DFT results

α-cristobalite SiO2(101) with 4.9 single silanols per nm², reaction O-Sb(NMe2)2* + H2O + H2O → O-Sb(NMe2)(OH)* + HNMe2 + H2O (co-reactant's ligand exchange; following O-H* + Sb(NMe2)3 → O-Sb(NMe2)2* + HNMe2; the grafted Sb is bonded to one O of the surface), 1.63 nm² cell by transition-state theory on RPBE//r²SCAN+rVV10 (remark: r2SCAN+rVV10 missed its lab check on barriers) => log10 of the rate constant of crossing the barrier in s⁻¹ (from the adsorbed state, 100 °C) 4.5, log10 of the rate constant of crossing the barrier in s⁻¹ (from the adsorbed state, 200 °C) 6.0, log10 of the rate constant of crossing the barrier in s⁻¹ (from the adsorbed state, 300 °C) 6.9, log10 of the rate constant of crossing the barrier in s⁻¹ (from the adsorbed state, 400 °C) 7.6